Relaxed structures from a DFT study of these cases:
- a Si vacancy with added H near the interface of pseudomorphic Si0.5Ge0.5 on Si(001)
- a Si vacancy near the interface of pseudomorphic Si0.5Ge0.5 on Si(001)

They can include metastable forms and reference structures, such as a clean host or a free molecule. Learned potentials proposed many of the starting structures, and made any amorphous part.

A periodic cell (Ge60HSi179, charge -3), relaxed in r2SCAN:
240
Lattice="12.174 0 0 0 12.174 0 0 0 33.1968" pbc="T T T"
Ge 7.902 0.595 0.696
Si 11.583 1.818 0.679
Si 3.038 3.022 0.736
Si 6.667 4.266 0.679
Ge 10.337 5.472 0.672
Ge 1.826 6.671 0.721
Si 5.458 7.966 0.693
Ge 9.112 9.163 0.705
Ge 0.62 10.311 0.704
Si 4.261 11.572 0.73
Ge 0.021 0.023 2.117
Si 3.648 1.21 2.117
Ge 7.247 2.453 2.116
Ge 10.993 3.629 2.104
Si 2.409 4.818 2.118
Ge 6.069 6.112 2.059
Ge 9.781 7.32 2.136
Si 1.223 8.5 2.131
Si 4.889 9.765 2.103
Si 8.478 10.963 2.132
Si 1.86 0.619 3.519
Si 5.442 1.794 3.523
Ge 9.125 3.045 3.527
Si 0.622 4.262 3.526
Ge 4.224 5.48 3.506
Ge 7.894 6.734 3.534
Si 11.633 7.885 3.525
Ge 3.053 9.154 3.516
Si 6.68 10.367 3.515
Ge 10.315 11.561 3.515
Si 6.082 0.003 4.906
Ge 1.222 2.433 4.949
Ge 4.861 3.623 4.947
Si 0.022 6.07 4.894
Si 3.647 7.311 4.908
Si 7.285 8.57 4.902
Ge 10.994 9.708 4.914
Si 2.466 11.01 4.911
Ge 9.724 1.216 4.999
Ge 8.497 4.878 4.97
Si 7.851 0.622 6.337
Ge 1.844 6.667 6.317
Ge 5.474 7.911 6.297
Ge 9.122 9.1 6.329
Ge 0.647 10.428 6.343
Si 4.269 11.603 6.282
Si 11.576 1.825 6.383
Si 3.037 3.062 6.371
Si 6.687 4.225 6.357
Ge 10.393 5.487 6.357
Ge 3.662 1.223 7.749
Si 7.265 2.422 7.723
Si 10.993 3.636 7.733
Ge 1.208 8.532 7.743
Ge 4.856 9.788 7.709
Ge 8.557 10.997 7.735
Si 0.013 0.049 7.793
Si 2.466 4.857 7.752
Ge 6.09 6.059 7.757
Si 9.723 7.291 7.765
Ge 9.131 3.027 9.084
Si 7.926 6.705 9.131
Si 1.827 0.634 9.17
Si 5.489 1.872 9.153
Ge 0.632 4.25 9.165
Si 4.253 5.451 9.151
Ge 11.532 7.916 9.187
Ge 3.039 9.163 9.187
Ge 6.705 10.378 9.16
Si 10.391 11.558 9.153
Si 4.84 3.65 10.539
Ge 8.523 4.884 10.524
Si 2.412 11.012 10.546
Ge 6.117 0.073 10.586
Ge 9.748 1.196 10.56
Si 1.275 2.433 10.584
Si 0.046 6.091 10.568
Ge 3.676 7.271 10.582
Ge 7.32 8.509 10.575
Si 10.93 9.764 10.568
Ge 10.384 5.507 11.948
Si 7.947 0.63 12.017
Ge 11.616 1.819 11.983
Si 3.061 3.069 11.971
Ge 6.672 4.236 11.957
Si 1.841 6.648 11.969
Si 5.497 7.9 11.979
Si 9.136 9.196 11.966
Ge 0.603 10.375 11.954
Ge 4.225 11.615 11.963
Ge 1.253 8.489 13.349
Si 3.655 1.277 13.358
Si 7.343 2.441 13.377
Ge 10.969 3.673 13.414
Si 2.455 4.873 13.384
Ge 6.065 6.089 13.418
Ge 9.704 7.351 13.368
Ge 4.901 9.743 13.358
Si 8.572 10.99 13.367
Si 0 12.167 13.403
Ge 1.849 0.623 14.761
Ge 5.491 1.853 14.771
Si 9.111 3.075 14.781
Si 0.649 4.289 14.768
Si 4.23 5.497 14.83
Si 7.916 6.676 14.792
Ge 11.568 7.957 14.794
Ge 3.086 9.094 14.825
Ge 6.75 10.393 14.789
Si 10.371 11.568 14.77
Si 6.088 0.036 16.192
Ge 9.712 1.228 16.169
Ge 1.22 2.476 16.198
Si 4.873 3.69 16.18
Si 8.521 4.875 16.171
Ge 0.035 6.089 16.201
Ge 7.341 8.497 16.201
Si 10.975 9.783 16.184
Ge 2.483 10.97 16.242
Si 3.726 7.306 16.264
Si 7.898 0.562 17.577
Si 11.549 1.825 17.578
Si 3.077 3.076 17.57
Si 6.695 4.283 17.551
Si 10.335 5.473 17.558
Si 1.877 6.734 17.594
Si 9.177 9.186 17.559
Si 0.599 10.364 17.582
Si 4.34 11.574 17.623
Si 5.508 8.046 17.67
Si 3.647 1.241 18.918
Si 7.269 2.419 18.903
Si 10.934 3.649 18.927
Si 2.454 4.89 18.935
Si 6.101 6.125 18.916
Si 9.771 7.33 18.896
Si 8.253 10.838 18.927
Si 12.1 12.16 18.946
Si 1.297 8.568 18.952
Si 5.221 9.985 19.126
Si 10.184 11.499 20.202
Si 1.8 0.602 20.265
Si 5.462 1.797 20.307
Si 9.105 3.003 20.272
Si 0.606 4.259 20.27
Si 4.28 5.504 20.293
Si 7.954 6.668 20.268
Si 11.606 7.916 20.269
Si 3.193 9.233 20.251
H 7.006 9.587 20.909
Si 5.987 11.974 21.442
Si 9.674 1.148 21.611
Si 1.19 2.422 21.628
Si 4.863 3.65 21.624
Si 8.524 4.835 21.628
Si 0.005 6.084 21.633
Si 3.663 7.353 21.616
Si 10.923 9.736 21.606
Si 2.428 10.968 21.644
Si 7.353 8.399 21.728
Si 7.781 0.521 22.876
Si 11.518 1.793 22.963
Si 3.028 3.037 22.983
Si 6.687 4.239 22.994
Si 10.348 5.457 22.989
Si 1.837 6.708 22.976
Si 5.47 7.89 23.027
Si 9.162 9.088 23.033
Si 0.58 10.351 22.966
Si 4.26 11.606 22.975
Si 7.289 2.364 24.297
Si 10.938 3.622 24.34
Si 2.427 4.868 24.338
Si 1.2 8.526 24.336
Si 4.853 9.758 24.331
Si 8.489 10.95 24.316
Si 12.151 12.165 24.343
Si 3.622 1.214 24.359
Si 6.075 6.057 24.371
Si 9.755 7.268 24.38
Si 1.798 0.614 25.713
Si 5.466 1.817 25.695
Si 9.101 3.011 25.688
Si 0.595 4.251 25.696
Si 4.246 5.457 25.721
Si 7.907 6.675 25.721
Si 11.573 7.899 25.725
Si 3.033 9.135 25.694
Si 6.683 10.334 25.7
Si 10.314 11.562 25.69
Si 9.725 1.207 27.069
Si 1.197 2.435 27.074
Si 4.863 3.631 27.075
Si 8.509 4.84 27.068
Si 12.172 6.071 27.078
Si 3.636 7.301 27.058
Si 7.292 8.511 27.067
Si 10.937 9.738 27.061
Si 2.419 10.956 27.06
Si 6.074 12.164 27.059
Si 7.895 0.601 28.427
Si 11.549 1.826 28.434
Si 3.032 3.034 28.431
Si 6.685 4.245 28.438
Si 10.334 5.464 28.428
Si 1.823 6.69 28.435
Si 5.463 7.9 28.422
Si 9.116 9.125 28.431
Si 0.595 10.351 28.421
Si 4.248 11.558 28.422
Si 0.001 0.001 29.792
Si 3.64 1.208 29.791
Si 7.289 2.419 29.803
Si 10.945 3.646 29.801
Si 2.436 4.865 29.797
Si 6.071 6.076 29.791
Si 9.722 7.293 29.789
Si 1.206 8.527 29.786
Si 4.858 9.729 29.779
Si 8.509 10.955 29.793
Si 11.553 7.913 31.14
Si 6.676 10.345 31.147
Si 10.346 11.57 31.144
Si 1.827 0.601 31.168
Si 5.456 1.822 31.164
Si 9.119 3.034 31.16
Si 0.611 4.25 31.153
Si 4.255 5.474 31.171
Si 7.891 6.693 31.154
Si 3.038 9.13 31.152
Si 9.76 1.217 32.519
Si 1.23 2.432 32.531
Si 4.842 3.641 32.539
Si 8.476 4.853 32.505
Si 0 6.088 32.485
Si 3.662 7.316 32.52
Si 7.272 8.521 32.511
Si 10.95 9.743 32.492
Si 2.466 10.954 32.527
Si 6.049 12.16 32.513

A periodic cell (Ge60HSi179, charge -3), relaxed in r2SCAN:
240
Lattice="12.174 0 0 0 12.174 0 0 0 33.1968" pbc="T T T"
Ge 7.906 0.597 0.695
Si 11.588 1.82 0.678
Si 3.043 3.024 0.735
Si 6.672 4.266 0.676
Ge 10.341 5.474 0.672
Ge 1.831 6.673 0.72
Si 5.463 7.967 0.692
Ge 9.116 9.165 0.704
Ge 0.625 10.313 0.704
Si 4.266 11.574 0.729
Ge 0.022 0.023 2.117
Si 3.651 1.21 2.117
Ge 7.248 2.454 2.115
Ge 10.994 3.63 2.104
Si 2.411 4.818 2.116
Ge 6.072 6.111 2.058
Ge 9.783 7.319 2.136
Si 1.225 8.499 2.13
Si 4.891 9.765 2.102
Si 8.479 10.963 2.131
Si 1.861 0.617 3.519
Si 5.442 1.793 3.524
Ge 9.126 3.043 3.528
Si 0.623 4.26 3.525
Ge 4.226 5.478 3.505
Ge 7.895 6.731 3.534
Si 11.634 7.882 3.524
Ge 3.055 9.152 3.516
Si 6.681 10.365 3.516
Ge 10.316 11.558 3.514
Si 6.08 -0.001 4.906
Ge 1.221 2.43 4.95
Ge 4.859 3.621 4.949
Si 0.021 6.066 4.896
Si 3.646 7.308 4.909
Si 7.283 8.566 4.903
Ge 10.992 9.703 4.915
Si 2.464 11.007 4.912
Ge 9.722 1.212 4.999
Ge 8.495 4.874 4.971
Si 7.848 0.617 6.337
Ge 1.842 6.662 6.32
Ge 5.472 7.906 6.3
Ge 9.118 9.094 6.33
Ge 0.644 10.421 6.344
Si 4.266 11.598 6.284
Si 11.573 1.819 6.383
Si 3.034 3.056 6.373
Si 6.684 4.22 6.359
Ge 10.391 5.481 6.357
Si 7.26 2.416 7.725
Si 10.988 3.629 7.735
Ge 1.203 8.525 7.746
Ge 4.85 9.781 7.712
Ge 8.549 10.99 7.735
Si 0.006 0.041 7.792
Ge 3.657 1.216 7.751
Si 2.461 4.85 7.755
Ge 6.085 6.052 7.761
Si 9.717 7.283 7.767
Ge 9.125 3.02 9.087
Si 7.921 6.695 9.137
Si 1.819 0.622 9.168
Si 5.484 1.864 9.156
Ge 0.627 4.24 9.168
Si 4.247 5.443 9.156
Ge 11.525 7.906 9.189
Ge 3.033 9.154 9.192
Ge 6.699 10.37 9.163
Si 10.382 11.55 9.153
Si 4.834 3.64 10.544
Ge 8.517 4.873 10.532
Ge 6.108 0.063 10.589
Ge 9.737 1.187 10.561
Si 1.265 2.416 10.583
Si 0.035 6.079 10.573
Ge 3.664 7.261 10.589
Ge 7.312 8.499 10.579
Si 10.919 9.755 10.567
Si 2.402 11.003 10.551
Si 7.938 0.619 12.021
Ge 11.603 1.807 11.983
Si 3.051 3.048 11.969
Ge 6.666 4.222 11.966
Ge 10.376 5.493 11.96
Si 1.826 6.638 11.976
Si 5.488 7.887 11.984
Si 9.127 9.185 11.971
Ge 0.588 10.365 11.955
Ge 4.215 11.603 11.968
Si 3.648 1.263 13.367
Si 7.332 2.423 13.389
Ge 10.959 3.653 13.425
Si 2.436 4.848 13.375
Ge 6.057 6.078 13.425
Ge 9.694 7.341 13.377
Ge 1.228 8.481 13.354
Ge 4.888 9.73 13.362
Si 8.56 10.979 13.372
Si 12.157 12.157 13.404
Ge 1.831 0.612 14.758
Ge 5.485 1.826 14.791
Si 9.1 3.054 14.796
Si 0.639 4.274 14.777
Si 4.211 5.459 14.812
Si 7.907 6.668 14.803
Ge 11.546 7.954 14.815
Ge 3.063 9.082 14.818
Ge 6.738 10.378 14.793
Si 10.357 11.559 14.777
Si 6.082 0.005 16.219
Ge 9.698 1.205 16.192
Ge 1.219 2.462 16.208
Si 4.869 3.671 16.187
Si 8.513 4.863 16.176
Ge 0.013 6.074 16.207
Si 3.681 7.261 16.222
Ge 7.322 8.488 16.213
Si 10.935 9.782 16.209
Ge 2.462 10.961 16.236
Si 7.893 0.524 17.618
Si 11.545 1.82 17.587
Si 3.086 3.041 17.585
Si 6.693 4.266 17.558
Si 10.316 5.471 17.571
Si 1.858 6.709 17.593
Si 5.454 7.963 17.611
Si 9.134 9.198 17.603
Si 0.582 10.355 17.583
Si 4.326 11.503 17.625
Si 3.679 1.194 18.926
Si 7.287 2.411 18.908
Si 10.933 3.65 18.933
Si 2.457 4.869 18.938
Si 6.1 6.109 18.918
Si 9.733 7.327 18.91
Si 1.257 8.544 18.948
Si 8.265 10.844 19.041
Si 12.123 12.164 18.955
Si 5.142 9.817 19.053
Si 3.152 9.183 20.235
Si 10.226 11.528 20.232
Si 1.823 0.598 20.27
Si 5.5 1.761 20.312
Si 9.103 3.041 20.287
Si 0.607 4.26 20.273
Si 4.283 5.487 20.294
Si 7.896 6.783 20.297
Si 11.573 7.919 20.27
H 6.687 10.351 21.353
Si 7.248 8.714 21.533
Si 6.132 12.001 21.546
Si 9.707 1.19 21.628
Si 1.213 2.427 21.629
Si 4.883 3.631 21.623
Si 8.507 4.906 21.61
Si 0.003 6.093 21.632
Si 3.677 7.341 21.626
Si 10.926 9.746 21.623
Si 2.457 10.953 21.632
Si 7.86 0.594 22.967
Si 11.547 1.816 22.974
Si 3.046 3.044 22.983
Si 6.698 4.268 22.989
Si 10.34 5.481 22.983
Si 1.842 6.71 22.973
Si 5.528 7.936 22.965
Si 9.089 9.11 22.963
Si 0.601 10.351 22.963
Si 4.296 11.587 22.967
Si 3.65 1.213 24.339
Si 7.31 2.429 24.334
Si 10.95 3.649 24.338
Si 2.438 4.877 24.338
Si 6.082 6.101 24.336
Si 9.738 7.314 24.34
Si 1.212 8.53 24.337
Si 4.868 9.745 24.328
Si 8.518 10.954 24.328
Si 12.17 12.171 24.34
Si 1.822 0.616 25.701
Si 5.477 1.832 25.696
Si 9.127 3.043 25.706
Si 0.605 4.267 25.697
Si 4.266 5.478 25.701
Si 7.914 6.693 25.701
Si 11.565 7.913 25.703
Si 3.045 9.139 25.694
Si 6.694 10.347 25.693
Si 10.337 11.565 25.698
Si 6.085 0 27.056
Si 9.74 1.217 27.067
Si 1.213 2.441 27.063
Si 4.869 3.651 27.066
Si 8.521 4.87 27.068
Si 0 6.091 27.069
Si 3.646 7.307 27.056
Si 7.302 8.522 27.059
Si 10.954 9.742 27.064
Si 2.432 10.961 27.058
Si 7.906 0.61 28.424
Si 11.566 1.831 28.429
Si 3.042 3.046 28.427
Si 6.695 4.258 28.431
Si 10.346 5.48 28.43
Si 1.829 6.699 28.429
Si 5.474 7.909 28.418
Si 9.125 9.132 28.427
Si 0.609 10.356 28.422
Si 4.259 11.568 28.42
Si 0.01 0.006 29.791
Si 3.648 1.217 29.787
Si 7.298 2.429 29.797
Si 10.957 3.654 29.794
Si 2.44 4.874 29.793
Si 6.078 6.084 29.788
Si 9.73 7.306 29.791
Si 1.218 8.532 29.786
Si 4.867 9.736 29.776
Si 8.517 10.962 29.79
Si 11.562 7.92 31.14
Si 6.684 10.35 31.144
Si 10.353 11.575 31.143
Si 1.836 0.606 31.165
Si 5.464 1.828 31.159
Si 9.129 3.039 31.153
Si 0.618 4.256 31.152
Si 4.261 5.48 31.166
Si 7.897 6.698 31.153
Si 3.049 9.135 31.15
Si 9.765 1.222 32.516
Si 1.235 2.436 32.53
Si 4.847 3.646 32.536
Si 8.483 4.856 32.502
Si 0.005 6.093 32.486
Si 3.668 7.319 32.519
Si 7.277 8.525 32.509
Si 10.956 9.748 32.493
Si 2.472 10.958 32.527
Si 6.054 12.165 32.51

A periodic cell (Ge60HSi179, charge -3), relaxed in r2SCAN:
240
Lattice="12.174 0 0 0 12.174 0 0 0 33.1968" pbc="T T T"
Ge 7.911 0.601 0.687
Si 11.591 1.823 0.671
Si 3.044 3.028 0.724
Si 6.675 4.27 0.67
Ge 10.344 5.476 0.665
Ge 1.833 6.676 0.713
Si 5.465 7.972 0.688
Ge 9.119 9.168 0.701
Ge 0.63 10.316 0.699
Si 4.269 11.578 0.722
Ge 0.028 0.026 2.112
Si 3.655 1.213 2.109
Ge 7.254 2.456 2.109
Ge 10.999 3.632 2.099
Si 2.415 4.82 2.111
Ge 6.077 6.113 2.053
Ge 9.788 7.321 2.131
Si 1.231 8.501 2.127
Si 4.895 9.769 2.097
Si 8.483 10.966 2.126
Si 1.869 0.616 3.516
Si 5.449 1.791 3.517
Ge 9.132 3.041 3.524
Si 0.63 4.258 3.522
Ge 4.232 5.476 3.5
Ge 7.903 6.729 3.53
Si 11.641 7.879 3.521
Ge 3.061 9.15 3.513
Si 6.688 10.363 3.512
Ge 10.322 11.557 3.51
Ge 1.229 2.428 4.945
Ge 4.868 3.619 4.944
Si 0.029 6.063 4.892
Si 3.653 7.304 4.905
Si 7.292 8.563 4.9
Ge 10.998 9.7 4.909
Si 2.472 11.005 4.909
Si 6.088 12.172 4.902
Ge 9.731 1.211 4.996
Ge 8.504 4.871 4.97
Si 7.858 0.61 6.334
Ge 1.852 6.655 6.317
Ge 5.482 7.899 6.295
Ge 9.129 9.085 6.33
Ge 0.652 10.415 6.338
Si 4.276 11.593 6.282
Si 11.585 1.812 6.382
Si 3.044 3.052 6.368
Si 6.693 4.213 6.359
Ge 10.402 5.473 6.358
Ge 3.668 1.211 7.749
Si 7.273 2.408 7.723
Si 11.001 3.619 7.738
Ge 1.212 8.517 7.743
Ge 4.862 9.774 7.706
Ge 8.561 10.982 7.733
Si 0.018 0.033 7.791
Si 2.473 4.842 7.756
Ge 6.093 6.045 7.761
Si 9.727 7.273 7.769
Ge 9.14 3.005 9.09
Si 7.932 6.681 9.137
Si 1.834 0.61 9.167
Si 5.498 1.853 9.153
Ge 0.642 4.228 9.171
Si 4.259 5.431 9.16
Ge 11.538 7.896 9.19
Ge 3.046 9.143 9.186
Ge 6.711 10.358 9.159
Si 10.395 11.539 9.152
Si 4.851 3.626 10.547
Ge 8.526 4.856 10.534
Si 2.419 10.989 10.546
Ge 6.122 0.05 10.586
Ge 9.755 1.172 10.567
Si 1.281 2.401 10.585
Si 0.048 6.07 10.573
Ge 3.677 7.253 10.588
Ge 7.326 8.487 10.577
Si 10.932 9.745 10.567
Si 7.951 0.601 12.023
Ge 11.627 1.786 11.99
Si 3.073 3.023 11.972
Ge 6.68 4.2 11.978
Ge 10.386 5.477 11.958
Si 1.84 6.629 11.977
Si 5.504 7.873 11.983
Si 9.14 9.172 11.97
Ge 0.605 10.353 11.95
Ge 4.233 11.584 11.967
Si 3.67 1.233 13.377
Si 7.344 2.394 13.401
Ge 10.97 3.635 13.423
Si 2.452 4.831 13.364
Ge 6.073 6.065 13.426
Ge 9.705 7.328 13.376
Ge 1.245 8.475 13.357
Ge 4.91 9.713 13.363
Si 8.575 10.964 13.375
Si 0.013 12.135 13.415
Ge 1.869 0.575 14.782
Ge 5.505 1.774 14.815
Si 9.117 3.031 14.797
Si 0.657 4.255 14.762
Si 4.225 5.432 14.804
Si 7.919 6.663 14.809
Ge 11.56 7.944 14.809
Ge 3.086 9.07 14.821
Ge 6.757 10.358 14.802
Si 10.373 11.547 14.774
Ge 9.708 1.182 16.2
Ge 1.237 2.446 16.194
Si 4.881 3.639 16.174
Si 8.528 4.845 16.163
Ge 0.025 6.054 16.186
Si 3.683 7.231 16.208
Ge 7.34 8.481 16.234
Si 10.953 9.772 16.202
Ge 2.53 10.93 16.285
Si 6.121 12.133 16.269
Si 6.709 4.225 17.531
Si 11.567 1.813 17.569
Si 3.099 3.018 17.573
Si 10.334 5.449 17.551
Si 1.858 6.686 17.579
Si 5.458 7.895 17.6
Si 9.168 9.186 17.614
Si 0.602 10.346 17.573
Si 7.934 0.467 17.672
Si 4.407 11.441 17.725
Si 0.014 0.003 18.934
Si 3.707 1.184 18.932
Si 7.322 2.396 18.9
Si 10.951 3.639 18.917
Si 2.456 4.848 18.926
Si 6.099 6.046 18.893
Si 9.737 7.293 18.889
Si 1.207 8.513 18.926
Si 8.379 10.808 19.13
Si 5.091 9.625 19.163
Si 7.883 6.75 20.25
Si 3.056 9.134 20.239
Si 10.321 11.559 20.22
Si 1.85 0.618 20.268
Si 5.479 1.911 20.287
Si 9.12 3.058 20.275
Si 0.607 4.262 20.267
Si 4.262 5.513 20.279
Si 11.547 7.907 20.265
H 6.453 11.239 20.747
Si 7.17 8.746 21.291
Si 9.739 1.212 21.608
Si 1.217 2.439 21.627
Si 4.859 3.709 21.645
Si 8.504 4.916 21.602
Si 12.167 6.091 21.626
Si 3.63 7.334 21.632
Si 10.931 9.757 21.608
Si 2.431 10.951 21.613
Si 6.047 0.141 21.692
Si 9.005 9.153 22.835
Si 5.531 7.974 22.865
Si 7.918 0.655 22.999
Si 11.554 1.839 22.977
Si 3.034 3.065 22.99
Si 6.696 4.308 22.988
Si 10.326 5.505 22.974
Si 1.815 6.704 22.986
Si 0.591 10.353 22.964
Si 4.235 11.591 22.993
Si 12.164 0.008 24.333
Si 10.944 3.676 24.333
Si 6.076 6.162 24.297
Si 9.694 7.371 24.275
Si 1.202 8.537 24.337
Si 4.875 9.739 24.301
Si 8.507 10.953 24.296
Si 3.633 1.238 24.351
Si 7.308 2.477 24.351
Si 2.425 4.888 24.351
Si 1.808 0.63 25.705
Si 5.473 1.848 25.696
Si 9.131 3.07 25.713
Si 0.594 4.283 25.701
Si 4.267 5.512 25.686
Si 7.905 6.728 25.672
Si 11.529 7.934 25.672
Si 3.046 9.144 25.676
Si 6.687 10.363 25.676
Si 10.326 11.568 25.676
Si 6.083 0.012 27.047
Si 7.296 8.542 27.049
Si 2.435 10.968 27.045
Si 9.733 1.223 27.053
Si 1.202 2.458 27.063
Si 4.867 3.677 27.052
Si 8.514 4.905 27.052
Si 12.156 6.117 27.051
Si 3.641 7.324 27.052
Si 10.945 9.755 27.052
Si 7.904 0.62 28.416
Si 11.557 1.836 28.422
Si 3.041 3.064 28.413
Si 6.694 4.277 28.419
Si 10.339 5.499 28.42
Si 1.817 6.715 28.416
Si 5.471 7.924 28.41
Si 9.119 9.148 28.418
Si 0.607 10.362 28.406
Si 4.257 11.579 28.412
Si 0.01 0.012 29.781
Si 3.647 1.233 29.776
Si 7.296 2.443 29.783
Si 10.95 3.666 29.78
Si 2.436 4.89 29.78
Si 6.076 6.098 29.78
Si 9.725 7.32 29.784
Si 1.214 8.544 29.779
Si 4.865 9.749 29.771
Si 8.516 10.974 29.784
Si 5.465 1.838 31.149
Si 9.127 3.048 31.144
Si 0.615 4.264 31.139
Si 7.896 6.707 31.147
Si 11.559 7.929 31.134
Si 3.047 9.143 31.143
Si 6.683 10.359 31.14
Si 10.356 11.581 31.136
Si 1.836 0.614 31.157
Si 4.259 5.488 31.158
Si 6.056 0.001 32.503
Si 9.768 1.23 32.507
Si 1.235 2.444 32.518
Si 4.848 3.655 32.528
Si 8.483 4.864 32.496
Si 0.004 6.099 32.475
Si 3.669 7.327 32.512
Si 7.277 8.533 32.506
Si 10.957 9.755 32.489
Si 2.473 10.966 32.518
